First-principles data

With DFT-r2SCAN, we obtain for a Zn atom (bonded to 3 O and 1 H; to 4 O without the defect; 1.85 Å from the defect) at an O vacancy holding one H (charge -1; as H on metal; the missing O was bonded to 4 Zn; nearest metals Zn at 1.8 Å, Zn at 1.8 Å, Zn at 2.0 Å, Zn at 2.1 Å and Zn at 2.9 Å) in amorphous In-Zn oxide (In:Zn = 1:2) (remark: such values missed their lab check; a learned potential made the glass; it may ionize in a larger cell; metals trap two of the electrons, and in HSE06 such forms are almost never as stable as charge +1) a zinc-67 quadrupolar coupling C_Q of 24.2 MHz and an electric field gradient asymmetry parameter of 0.37.